Computed values

- an isolated pair of neutral As and Re atoms, lowest electronic state found, the interaction energy over the bare nuclei's repulsion: scalar-relativistic r2SCAN (remark: not checked against measurements; lacks spin-orbit coupling, which matters here) screening function φ(1 Å) 0.00529, screening function φ(1.1 Å) 0.00367, screening function φ(1.2 Å) 0.00257, screening function φ(1.3 Å) 0.00176, screening function φ(1.4 Å) 0.00117, screening function φ(1.5 Å) 0.000724
- single gas-phase pair of neutral Mn and Ni atoms, lowest electronic state found, the interaction energy over the bare nuclei's repulsion: scalar-relativistic r2SCAN (remark: not checked against measurements) screening function φ(2 Å) -0.000299
- an isolated pair of neutral F and Ta atoms, lowest electronic state found, the interaction energy over the bare nuclei's repulsion: scalar-relativistic r2SCAN (remark: not checked against measurements) screening function φ(0.5 Å) 0.0503, screening function φ(0.6 Å) 0.0327, screening function φ(0.7 Å) 0.0211
- single gas-phase pair of neutral Na and Cd atoms, lowest electronic state found, the interaction energy over the bare nuclei's repulsion: scalar-relativistic r2SCAN (remark: not checked against measurements) screening function φ(1.1 Å) 0.00895, screening function φ(1.2 Å) 0.00632, screening function φ(1.3 Å) 0.00452, screening function φ(1.4 Å) 0.00328, screening function φ(1.5 Å) 0.00243, screening function φ(1.6 Å) 0.00182
- single gas-phase pair of neutral Br and Pb atoms, lowest electronic state found, the interaction energy over the bare nuclei's repulsion: scalar-relativistic r2SCAN (remark: not checked against measurements; lacks spin-orbit coupling, which matters here) screening function φ(1.8 Å) 0.000292, screening function φ(2 Å) 2.93e-05, screening function φ(2.2 Å) -0.000115, screening function φ(2.4 Å) -0.000189
- single gas-phase pair of neutral Sc and I atoms, lowest electronic state found, the interaction energy over the bare nuclei's repulsion: scalar-relativistic r2SCAN (remark: not checked against measurements) screening function φ(0.25 Å) 0.176, screening function φ(0.3 Å) 0.137, screening function φ(0.35 Å) 0.108, screening function φ(0.4 Å) 0.0866, screening function φ(0.45 Å) 0.0709, screening function φ(0.5 Å) 0.0588
- single gas-phase pair of neutral Mo and Tl atoms, lowest electronic state found, the interaction energy over the bare nuclei's repulsion: scalar-relativistic r2SCAN (remark: not checked against measurements; lacks spin-orbit coupling, which matters here) screening function φ(1.8 Å) 0.000406, screening function φ(2 Å) 0.000182, screening function φ(2.2 Å) 5.71e-05, screening function φ(2.4 Å) -3.4e-06, screening function φ(2.6 Å) -3.24e-05
- an isolated pair of neutral P and Co atoms, lowest electronic state found, the interaction energy over the bare nuclei's repulsion: scalar-relativistic r2SCAN (remark: not checked against measurements; r2SCAN's free Co atom has a configuration that isn't the lowest in CCSD(T)) screening function φ(0.8 Å) 0.0210, screening function φ(0.9 Å) 0.0136, screening function φ(1 Å) 0.00897, screening function φ(1.1 Å) 0.00604, screening function φ(1.2 Å) 0.00399, screening function φ(1.3 Å) 0.00246